Simulation summary

- Ba₄N₁₂P₆S in #217, wavelength: 248, thickness: 2000, diameter: 50, bias: 3, gap: HSE06, bands: semilocal: HSE06, with r²SCAN's spin-orbit correction calculated energy gap of the photodiode's absorbing layer 4.76 eV
- S₂Si in #33, wavelength: 248, thickness: 2000, diameter: 50, bias: 3, gap: HSE06, bands: semilocal: HSE06, without spin-orbit coupling calculated energy gap of the photodiode's absorbing layer 4.20 eV
- Pb₄SrTe₅ in #71, wavelength: 850, thickness: 600, diameter: 5, bias: 1.2, gap: HSE06, bands: hse06: HSE06, with r²SCAN's spin-orbit correction calculated energy gap of the photodiode's absorbing layer 0.60 eV
- rutile HfO2 in P42/mnm, wavelength: 213, thickness: 1200, diameter: 40, bias: 3, gap: HSE06, bands: semilocal: HSE06, with r²SCAN's spin-orbit correction calculated energy gap of the photodiode's absorbing layer 5.62 eV
- CCd₂F₂N₂ in #164, wavelength: 248, thickness: 2000, diameter: 50, bias: 3, gap: HSE06, bands: semilocal: HSE06, with r²SCAN's spin-orbit correction calculated energy gap of the photodiode's absorbing layer 3.36 eV
- cubic O₃Y₂ in #206, wavelength: 193, thickness: 2000, diameter: 50, bias: 3, gap: HSE06, bands: semilocal: HSE06, with r²SCAN's spin-orbit correction calculated energy gap of the photodiode's absorbing layer 5.65 eV
- MgN₂Sn in #55, wavelength: 470, thickness: 500, diameter: 20, bias: 1.2, gap: HSE06, bands: semilocal: HSE06, with r²SCAN's spin-orbit correction calculated energy gap of the photodiode's absorbing layer 2.03 eV
- O₈PbSn₃ in #3, wavelength: 355, thickness: 2000, diameter: 50, bias: 3, gap: HSE06, bands: semilocal, hole mobility: 12.7: HSE06, with r²SCAN's spin-orbit correction (remark: with an input set by hand) calculated energy gap of the photodiode's absorbing layer 2.27 eV
- Bi2GeO5 in Cmc21, wavelength: 355, thickness: 2000, diameter: 80, bias: 5, gap: HSE06, bands: semilocal, shift: -0.45: HSE06, with r²SCAN's spin-orbit correction and a shift set by hand (remark: with an input set by hand) calculated energy gap of the photodiode's absorbing layer 3.16 eV
- O₅Sn₂Zn in #63: HSE06, with r²SCAN's spin-orbit correction calculated energy gap of the photodiode's absorbing layer 2.82 eV
- As₂Ga₂Si₂Sr in #166, wavelength: 850, thickness: 1000, diameter: 20, bias: 1, gap: HSE06, bands: hse06: HSE06, with r²SCAN's spin-orbit correction calculated energy gap of the photodiode's absorbing layer 0.67 eV
- HfS₃ in #11: HSE06, with r²SCAN's spin-orbit correction calculated energy gap of the photodiode's absorbing layer 1.96 eV
- BiMgO₃ in #146, wavelength: 430, thickness: 400, diameter: 20, bias: 0.8, gap: HSE06, bands: semilocal: HSE06, with r²SCAN's spin-orbit correction calculated energy gap of the photodiode's absorbing layer 2.17 eV
- In3AsP2 in Imm2, wavelength: 670, thickness: 2000, diameter: 20, bias: 3, gap: HSE06, bands: semilocal, electron mobility: 15000: HSE06, with r²SCAN's spin-orbit correction (remark: with an input set by hand) calculated energy gap of the photodiode's absorbing layer 0.93 eV
- Cu₂HgS₃SiTe in #8: HSE06, with r²SCAN's spin-orbit correction calculated energy gap of the photodiode's absorbing layer 1.21 eV
- Bi₃Ca₂O₁₂PaSr₂ in #1, wavelength: 580, thickness: 600, diameter: 10, bias: 0.5, gap: HSE06, bands: semilocal: HSE06, with r²SCAN's spin-orbit correction calculated energy gap of the photodiode's absorbing layer 1.36 eV